Formula, Symmetry, Case, Method, Result, measured
h-boron nitride, "P63/mmc, hexagonal", +3.38% shear deformation between [11-20] and [1-100], DFT (PBE), calculated band gap 3.46 eV, "unstrained BN (hexagonal, P63/mmc): band gap 6.4 eV (approximate)"
Na2MgSn, P63/mmc, -, DFT (PBEsol), lowest optical phonon at the zone centre (negative if imaginary) 47.84 cm⁻¹, -